{"formula": "gas-phase reaction [GaCl2(OAc)]2 → 2 GaCl2(OAc)", "xc": "a collision-limit estimate on ωB97M(2)//PBE0-D3(BJ)", "remark": "not checked against measurements", "log10(k∞,max/s⁻¹) at 200 °C": 8.3, "log10(k∞,max/s⁻¹) at 300 °C": 10.3, "log10(k∞,max/s⁻¹) at 400 °C": 11.7}
{"formula": "the gas-phase reaction Mn(CF3)(CO)5 → Mn(CF3)(CO)4 + CO", "xc": "a collision-limit estimate on ωB97M-V//PBE0-D3(BJ)", "remark": "not checked against measurements", "log10(k∞,max/s⁻¹) at 200 °C": 3.2, "log10(k∞,max/s⁻¹) at 300 °C": 5.9, "log10(k∞,max/s⁻¹) at 400 °C": 7.7}
{"formula": "gas-phase reaction WOF4(NH3) → WOF4 + NH3", "xc": "a collision-limit estimate on PBE0-D3(BJ)", "remark": "not checked against measurements", "log10(k∞,max/s⁻¹) at 200 °C": 5.9, "log10(k∞,max/s⁻¹) at 300 °C": 7.8, "log10(k∞,max/s⁻¹) at 400 °C": 9.1}
{"formula": "gas-phase reaction Cu(dmap) → Cu + dmap", "case": "dmap: 1-dimethylamino-2-propoxo", "xc": "a collision-limit estimate on CCSD(T)//PBE0-D3(BJ)", "remark": "not checked against measurements; the program warned about an electronic state", "log10(k∞,max/s⁻¹) at 200 °C": -20.9, "log10(k∞,max/s⁻¹) at 300 °C": -14.3, "log10(k∞,max/s⁻¹) at 400 °C": -9.6}
{"formula": "gas-phase reaction CrBr3 → CrBr2 + Br", "xc": "a collision-limit estimate on CCSD(T)//PBE0-D3(BJ)", "remark": "not checked against measurements; the program warned about an electronic state", "log10(k∞,max/s⁻¹) at 200 °C": -8.3, "log10(k∞,max/s⁻¹) at 300 °C": -3.9, "log10(k∞,max/s⁻¹) at 400 °C": -0.8}
{"formula": "gas-phase reaction TiCpI3 → TiCpI2 + I", "xc": "a collision-limit estimate on ωB97M-V//PBE0-D3(BJ)", "remark": "not checked against measurements; unsure, as CCSD(T) disagrees", "log10(k∞,max/s⁻¹) at 200 °C": -2.0, "log10(k∞,max/s⁻¹) at 300 °C": 1.3, "log10(k∞,max/s⁻¹) at 400 °C": 3.6}
{"formula": "gas-phase reaction ZrCpF3 → ZrCpF2 + F", "xc": "a collision-limit estimate on ωB97M(2)//PBE0-D3(BJ)", "remark": "not checked against measurements", "log10(k∞,max/s⁻¹) at 200 °C": -51.7, "log10(k∞,max/s⁻¹) at 300 °C": -39.7, "log10(k∞,max/s⁻¹) at 400 °C": -31.3}
{"formula": "the gas-phase reaction Os(PF3)5 → Os(PF3)4 + PF3", "xc": "a collision-limit estimate on ωB97M(2)//PBE0-D3(BJ)", "remark": "not checked against measurements", "log10(k∞,max/s⁻¹) at 300 °C": -0.5, "log10(k∞,max/s⁻¹) at 400 °C": 2.5}
{"formula": "gas-phase reaction LaCp2(NHtBu) → LaCp2 + NHtBu", "xc": "a collision-limit estimate on r²SCAN-D4//PBE0-D3(BJ)", "remark": "not checked against measurements", "log10(k∞,max/s⁻¹) at 200 °C": -17.6, "log10(k∞,max/s⁻¹) at 300 °C": -10.9, "log10(k∞,max/s⁻¹) at 400 °C": -6.2}
{"formula": "the gas-phase reaction Ru(CO)4(PH3) → Ru(CO)3(PH3) + CO", "xc": "a collision-limit estimate on PBE0-D3(BJ)", "remark": "not checked against measurements", "log10(k∞,max/s⁻¹) at 200 °C": 2.1}
{"formula": "gas-phase reaction HfF(OMe)3 → Hf(OMe)3 + F", "xc": "a collision-limit estimate on PBE0-D3(BJ)", "remark": "not checked against measurements", "log10(k∞,max/s⁻¹) at 200 °C": -53.3, "log10(k∞,max/s⁻¹) at 300 °C": -40.8, "log10(k∞,max/s⁻¹) at 400 °C": -32.1}
{"formula": "the gas-phase reaction Hf(NCO)(OMe)3 → Hf(OMe)3 + NCO", "xc": "a collision-limit estimate on ωB97M-V//PBE0-D3(BJ)", "remark": "not checked against measurements", "log10(k∞,max/s⁻¹) at 200 °C": -38.6, "log10(k∞,max/s⁻¹) at 300 °C": -28.4, "log10(k∞,max/s⁻¹) at 400 °C": -21.3}